DFT results

crystal & symmetry & system & functional & result & measured \\
\hline
LuBiTi₂O₆ & No. 123 & P = 6 GPa & PET-OMat-S (machine-learned potential) & volume per atom 12 Å³/atom & - \\
MnAu & No. 12 & (100)-plane biaxial strain: -1% & rSCAN & density of states within about 0.4 eV of the Fermi energy 0.493 states/eV per atom; maximum site-projected spin moment 3.968 μ_B & unstrained MnAu (body-centred tetragonal, c/a < 1, P4/mmm): ordered moment 4.2 μB (for Mn) \\